Simulation summary

Within HSE06-D3(BJ)//r²SCAN+rVV10, the ligand transfer F* + Si(CH3)4 → CH3* + SiF(CH3)3, which hands CH3 to a top Hf atom (originally bonded to 6 F) on HfF4(100) (1.52 nm² cell) (remark: r2SCAN+rVV10 missed its lab check on barriers) is found to have an intrinsic activation energy (relative to the adsorbed reactant) of 1.48 eV, a relative energy of the transition state, with the separated reactants as zero of 0.91 eV, a reverse activation barrier relative to the adsorbed products of 1.22 eV and an effective activation energy E_a,eff (largest uphill climb from any state to a later one, desorption included) of 1.48 eV.

The reaction O-SiMe3* + Sn(NMe2)4 → O-Sn(NMe2)3* + SiMe3(NMe2) (inhibitor's displacement; following O-H* + SiMe3(NMe2) → O-SiMe3* + HNMe2; the grafted Si is bonded to one O of the surface) on α-cristobalite SiO2(101) with 4.9 single silanols per nm² (1.63 nm² cell) was studied in rev-vdW-DF2//r²SCAN+rVV10 (remark: not checked against measurements; a lower path may exist), where its activation barrier from the adsorbed state equals 2.27 eV, its ΔE‡ measured from the infinitely separated reactants equals 1.03 eV and its E_a,rev (from adsorbed products) equals 1.06 eV.

Within HSE06-D3(BJ)//r²SCAN+rVV10, the reaction H2O(g) → OH* + H* (dissociative adsorption) at two neighbouring top atoms (bare Si and bare Si) on otherwise H-terminated Si(111) (1.15 nm² surface cell) (remark: r2SCAN+rVV10 missed its lab check on barriers; a lower path may exist) is found to have an activation barrier from the adsorbed state of 0.09 eV, a ΔE‡ measured from the infinitely separated reactants of -0.68 eV and a reverse activation barrier E_a(rev) of 2.11 eV.

Within optB88-vdW//r²SCAN+rVV10, the reaction [C4H9N]H* + RuO4 → [C4H9N]ORuO2(OH)* at a full inhibitor layer of butylamine (bound by BuNH2 → C4H10N* + ½ H2; 6.1 per nm²) on Cu (111), bare (1.48 nm² supercell) (remark: not checked against measurements; an unconfirmed saddle; the adsorbed precursor is ionized, so this holds only at about one per cell) is found to have an E_a from the adsorbed state of 1.31 eV.

The reaction Ru(tmm)(CO)3 → Ru(tmm)(CO)2* + CO (Ru(tmm)(CO)3 = tricarbonyl(trimethylenemethane)ruthenium) on dimerized (100) face of Si0.5Ge0.5 (2×1 reconstruction, every dimer atom singly H-terminated) (1.22 nm² supercell) was studied in HSE06-D3(BJ)//r²SCAN+rVV10 (remark: r2SCAN+rVV10 missed its lab check on barriers; one random arrangement of the alloy), where its E_a from the adsorbed state equals 1.71 eV and its transition-state level, with the zero of energy at the separated reactants equals 1.16 eV.

The reaction H* + H* → H2(g) (recombinative desorption) at the two atoms of one dimer (Ge-H and Ge-H) on strained Si0.75Ge0.25(001)-(2×1):H, lattice-matched in plane to Si (strain −1.0%) (2.36 nm² surface cell) was studied in HSE06-D3(BJ)//r²SCAN+rVV10 (remark: r2SCAN+rVV10 missed its lab check on barriers; one random arrangement of the alloy), where its E_a equals 2.28 eV and its E_a,rev (from adsorbed products) equals 0.88 eV.

The reaction H2S(g) → SH* + H* (dissociative adsorption) at two bonded surface atoms (bare Ge and bare Ge) on otherwise H-covered Ge(110) (1.36 nm² cell) was studied in RPBE//r²SCAN+rVV10 (remark: r2SCAN+rVV10 missed its lab check on barriers), where its activation barrier from the adsorbed state equals 0.47 eV, its ΔE‡ measured from the infinitely separated reactants equals 0.37 eV and its reverse activation barrier E_a(rev) equals 1.39 eV.

The reaction Ru(tmm)(CO)3 → C7H5O3Ru* + H* (by C-H scission; Ru(tmm)(CO)3 = tricarbonyl(trimethylenemethane)ruthenium) on bare Ir(111) (1.02 nm² cell) was studied in optB88-vdW//r²SCAN+rVV10 (remark: r2SCAN+rVV10 missed its lab check on barriers; the adsorbed molecule has a nearly broken bond), where its E_a from the adsorbed state equals 0.86 eV.

Within r²SCAN+rVV10, the reaction Ru(chd)(CO)3 → Ru(chd)(CO)2* + CO* (Ru(chd)(CO)3 = tricarbonyl(1,3-cyclohexadiene)ruthenium) on bare W(110) (1.13 nm² cell) (remark: this method missed its lab check on barriers) is found to have an E_a from the adsorbed state of 0.38 eV and a transition-state level, with the zero of energy at the separated reactants of -5.38 eV.

Within RPBE//r²SCAN+rVV10, the reaction GeH4(g) → GeH3* + H* (dissociative adsorption; GeH3 goes to the C atom and H to the Si atom) at an atom of a step's edge and the lower terrace's nearest (bare C and bare Si) on otherwise H-passivated 4H-SiC(0001) surface with bilayer-high steps (2.62 nm² surface cell) (remark: r2SCAN+rVV10 missed its lab check on barriers; a barrierless path may exist; a lower path may exist) is found to have an activation barrier from the adsorbed state of 0.28 eV, a ΔE‡ measured from the infinitely separated reactants of 0.42 eV, a reverse activation barrier E_a(rev) of 2.70 eV and an overall energy barrier (largest rise from any state to a later one) of 0.42 eV.

The reaction Te (adatom) + Si (top layer) → Te (top layer) + Si (adatom) (an adatom's exchange into the top layer) on clean Si(001)-(2×1) under +1.5% biaxial strain (2.44 nm² surface cell) was studied in rev-vdW-DF2//r²SCAN+rVV10 (remark: not checked against measurements; a bare dimer is flat rather than buckled in some state; a lower path may exist; a structure isn't fully relaxed; on this stretched face a flat dimer may be lower), where its E_a equals 2.03 eV and its reverse activation barrier E_a(rev) equals 1.31 eV.

Within RPBE//r²SCAN+rVV10, the etch step *Co + *Cl → CoCl(g) (the Co is an adatom, and takes Cl from the terrace) on Co(0001) with 1.2 Cl/nm² on the terrace (0.84 nm² surface cell) (remark: not checked against measurements) is found to have an E_a of 0.29 eV and a reverse activation barrier relative to the adsorbed products of 0.14 eV.